DFT results

Sc<sub>3</sub>Zr<sub>8</sub>WN<sub>12</sub> [No. 12], (001) surface plane by r²SCAN → work function φ 2.12 eV
Co<sub>2</sub>NiPt<sub>3</sub> [No. 11], (010) surface plane by r²SCAN → work function φ 4.81 eV
CoCuBe2 [P4/mmm], (221) surface by r²SCAN → work function φ 4.62 eV
TiPt2Cd [Pmmn], (010) surface by r²SCAN → work function φ 4.42 eV
Tm<sub>2</sub>Ru<sub>3</sub>Ge<sub>5</sub> [No. 72], (010) surface plane by r²SCAN → work function φ 4.36 eV
LiNiSb [No. 216], (110) surface plane, no spin by r2SCAN+rVV10 → work function φ 4.15 eV
ScVFe<sub>2</sub> [No. 225], (100) surface plane by r²SCAN → work function φ 3.31 eV
Nb<sub>4</sub>PtZn<sub>2</sub> [No. 65], (131) surface plane by r²SCAN → work function φ 4.21 eV
RaAcS<sub>2</sub> [No. 166], (10-17) surface plane by r²SCAN → work function φ 2.20 eV
MgRhP [No. 62], (001) surface plane by r²SCAN → work function φ 3.47 eV
CoNi<sub>3</sub>P<sub>8</sub> [No. 148], (0001) surface plane, no spin by r²SCAN → work function φ 5.13 eV
Zr<sub>12</sub>C<sub>8</sub>S<sub>5</sub> [No. 160], (0001) surface plane by r²SCAN → work function φ 6.67 eV